Computed values

Formula & Space group & Functional & Result \\
\hline
FeScTeO6 & P42nm & HSE06 & max abs(m) in Fe atomic spheres 4.09 μ_B \\
tetragonal AgNiPdF$_6$ & P4$_2$nm, No. 102 & HSE06 & max abs(m) in Ni atomic spheres 1.75 μ_B; max abs(m) in Pd atomic spheres 1.37 μ_B; max abs(m) in Ag atomic spheres 0.59 μ_B \\
triclinic Ba$_2$Fe(HP$_2$O$_7$)(P$_2$O$_7$) & P1, No. 1 & HSE06 & max abs(m) in Fe atomic spheres 4.11 μ_B \\
monoclinic CsTl$_2$IrBr$_8$ & P2/m, No. 10 & HSE06 & max abs(m) in Ir atomic spheres 0.45 μ_B \\